Task: estimate the TPSS result for a (11-20) slab of anti-CdCl2-type cesium monoxide (6.2 Å slab) (remark: doubtful: it includes the strain energy of another functional's geometry).
Answer: γ_surf 0.17 J/m2

Task: estimate the PBEsol result for the neutral point defect V_Nb (site 1 of 2) in LaYNb2O8 (C2) (24-atom supercell).
Answer: avg. 1NN radial relaxation around the defect (+ outward, − inward) -0.511 angstrom and maximum change in position of a host atom 1.854 angstrom

Q: What does AM05 give for the point defect F_O (next to 2 Zr) in PZT 50/50 (Pb2ZrTiO6) (Pm) (1/18 substitution)?
A: The theoretical largest eigenvalue gap in the neighborhood of the Fermi level is 2.570 eV and the theoretical ε(lowest unoccupied) − ε(highest occupied) is 0.000 eV.

Experimentally, MgO (Fm-3m) has a mean surface energy of 1.2 J/m² (approximate).
Task: estimate the PBE result for a (11-20) slab of h-BN-type magnesia (8.8 Å slab).
Answer: γ_surf 1.16 J/m2

Q: What does r2SCAN give for a (10-11) slab of epsilon-titanium monoxide (9.5 Å slab)?
A: The DOS within ~0.2 eV of E_F is 0.364 states/eV per atom.

Q: What does PBE give for a two-dimensional crystal of ZrTiTe2Se2?
A: The WF is 5.04 eV.

Task: estimate the PET-OMat-S+D3(BJ) (machine-learned potential) result for KRbMn2F6 (Fm-3m) (remark: not the ground state).
Answer: volume per atom 15.5 Å³/atom

Q: What does PBEsol give for the (100) surface of MoGeSi (I4mm) (4.9 Å film)?
A: The DOS within ~0.2 eV of E_F is 0.939 states/eV per atom.

Task: estimate the PET-OMAD-S (machine-learned potential) result for CuInSSe (R3m).
Answer: lowest ω_opt(Γ) (< 0 if imaginary) 25.51 cm^-1

Q: What does optB88-vdW give for IrRhAl2 (P4/mmm) (remark: doubtful: it includes the strain energy of another functional's geometry)?
A: The formation enthalpy is -0.97 eV per atom.

Task: estimate the PBE result for a two-dimensional crystal of antimony(III) selenide (Sb2Se3).
Answer: a-axis length 4.062 angstrom, unit-cell parameter b 7.041 angstrom, ⟨d_NN⟩ 2.853 angstrom, thickness t measured between outermost atomic centres 6.899 angstrom and mean bond length at the Se site for 3-fold coordination 2.881 angstrom

Q: What does PBE give for the (010) surface of InGa4As3Sb2 (Imm2) (4.3 Å film)?
A: The ionization potential is 4.59 eV.